Simulation summary

Calculations on a pseudomorphic Pd overlayer on clean TiN(100) with r2SCAN+rVV10 (remark: this method missed its lab check on wetting) yield a binding energy per atom of the first monolayer against free atoms (positive if bound) of 3.69 eV. With rev-vdW-DF2, we obtain for pseudomorphic Ni on Ir(100) (remark: the same calculation in r2SCAN+rVV10 missed its lab check on wetting; the program warned about an electronic state) a binding energy per atom of the first monolayer against free atoms (positive if bound) of 5.21 eV. Calculations on pseudomorphic Co/Ag(100) with r2SCAN+rVV10 (remark: this method missed its lab check on wetting) yield a binding energy per atom of the first monolayer against free atoms (positive if bound) of 3.64 eV and an energy per atom to bury the first monolayer under the substrate's top layer of -0.39 eV. With rev-vdW-DF2, we obtain for pseudomorphic Ni/Mo(100) (remark: the same calculation in r2SCAN+rVV10 missed its lab check on wetting; the program warned about an electronic state) a binding energy per atom of the first monolayer against free atoms (positive if bound) of 5.31 eV. With r2SCAN+rVV10, we obtain for pseudomorphic Pd/Al(111) (remark: this method missed its lab check on wetting) a binding energy per atom of the first monolayer against free atoms (positive if bound) of 5.15 eV and an energy per atom to bury the first monolayer under the substrate's top layer of -0.61 eV. With rev-vdW-DF2, we obtain for pseudomorphic Nb on Al(100) (remark: the same calculation in r2SCAN+rVV10 missed its lab check on wetting; the program warned about an electronic state) a binding energy per atom of the first monolayer against free atoms (positive if bound) of 6.75 eV. With PBEsol, we obtain for pseudomorphic Pt/Nb(100) (remark: the same calculation in r2SCAN+rVV10 missed its lab check on wetting; the program warned about an electronic state) a binding energy per atom of the first monolayer against free atoms (positive if bound) of 7.90 eV. Calculations on pseudomorphic Nb/Au(111) with rev-vdW-DF2 (remark: the same calculation in r2SCAN+rVV10 missed its lab check on wetting; the program warned about an electronic state) yield a binding energy per atom of the first monolayer against free atoms (positive if bound) of 6.54 eV.